DFT results

Crystal & System & Method & Remark & Oxygen K-edge photoabsorption cross section at peak 1 of 2 [Mb] & Oxygen K-edge photoabsorption cross section at peak 2 of 2 [Mb] \\
\hline
amorphous InGaZnO4 of low density (5.24 g/cm³) & O atom (neighbours Zn at 1.86 Å (which has 4 O), Zn at 1.91 Å (4 O), In at 2.11 Å (5 O)), defect-free, quenched sample 3, 1 eV broadening, energy scale calibrated to ZnO's measured peak & r²SCAN with half a core hole & not checked against measurements; a learned potential made the glass & 0.88 & 1.12 \\